Simulation summary

InGaZnO4 in the amorphous state, In atom (bonded to 5 O; 3.26 Å from the defect) at an O vacancy holding two H (charge 0; as two H on metals; the missing O was bonded to 1 In, 1 Ga and 1 Zn; nearest metals Ga at 1.8 Å, Zn at 2.2 Å, In at 2.3 Å, Zn at 2.8 Å and Ga at 3.6 Å) by LAK on r²SCAN geometries (remark: such values missed their lab check, which had only other elements; a learned potential made the glass; includes a lasting rearrangement of the glass) → QCC C_Q for In-115 -295 MHz